First-principles data

| crystal | space group | system | theory | result |
|---|---|---|---|---|
| Al1 Ca2 F8 | C2/m, #12 | (100) face, 8.8 Å film | PBEsol | WF 7.71 eV |
| ditantalum silicide | I4/mcm, #140 | Ti substituting for Ta, 1 in 16 | PBEsol | substitution energy -0.34 eV |
| lithia | P4$_{2}$/mnm, #136 | (001) face, 13.8 Å film | r2SCAN+D4 | E$_{vac}$ − E$_{VBM}$ 5.13 eV |
| CrTiZrN3 | I4mm | - | LDA | density of states N(E) averaged over approximately E$_{F}$ ± 0.4 eV 0.399 states/eV per atom; spin polarization around the Fermi energy -1.19 %; largest single-site spin moment (m$_{max}$) 2.320 Bohr magnetons |
| BaCaMg2P2H2 | Imma | - | r2SCAN | harmonic mean of the directional hole effective masses 1.024 mₑ; mixing energy relative to BaMgPH and CaMgPH in the P4/nmm structure 12.81 meV atom⁻¹ |
| CaScCu2Ga2 | P-3m1 | - | PBEsol | heat of formation -0.47 eV atom⁻¹ |
| NbPt3 | I4/mmm | neutral B interstitial, 36-atom cell | r2SCAN+SOC | density of states N(E) averaged over approximately E$_{F}$ ± 0.4 eV 0.537 states/eV per atom |
| Cd2 Hg1 S5 Zn2 | Cm, #8 | (010) face, 6.0 Å film | r2SCAN+D3(BJ)-ATM | calculated E$_{g}$ 2.06 eV |
| Mg3ZnAl3 | P63/m | (10-11) surface, 7.7 Å film | PBEsol | density of states N(E) averaged over approximately E$_{F}$ ± 0.2 eV 0.422 states/eV per atom |
| ilmenite-type zinc metasilicate | R$\bar{3}$, #148 | Ru substituting for Si, 1 in 8 | PBEsol | total magnetization of the cell 2 Bohr magnetons; largest single-site spin moment (m$_{max}$) 1.167 Bohr magnetons |
| In2TeSe | R-3m | - | LDA | density of states N(E) averaged over approximately E$_{F}$ ± 0.4 eV 0.484 states/eV per atom |
| Ga4 Pd1 Pt1 Sc2 | - | thin (010)-oriented layer, about 8 Å thick (on the ordered crystal's own axes), with In for the outermost Ga | HSE06 | WF 4.39 eV |